Compound, Case, Theory, Remark, Result
Al diffusion within the Σ5 symmetric tilt grain boundary with (210) boundary plane and [001] tilt axis in fcc Cu, -, DFT-r2SCAN, this method missed its lab check, migration barrier of the pair of substitutional Al and a vacancy on Cu sites (along [001]) 0.52 eV; migration barrier of the pair of substitutional Al and a vacancy on Cu sites (along [1-20]) 0.52 eV; migration barrier of the Al interstitial or interstitialcy (along [001]) 0.75 eV; migration barrier of the Al interstitial or interstitialcy (along [1-20]) 0.96 eV
in-plane Al diffusion at the Cu(111)/TiN(111) coincidence interface (N-terminated TiN), "4:3 surface unit cells, twist angle 30°, in-plane strain in TiN of -2.4% and -2.4%", DFT-PBEsol, the same calculation in r2SCAN missed its lab check; an idealized interface, migration barrier of the pair of substitutional Al and a vacancy on Cu sites (along [-101]) 0.82 eV; migration barrier of the pair of substitutional Al and a vacancy on Cu sites (along [1-21]) 0.82 eV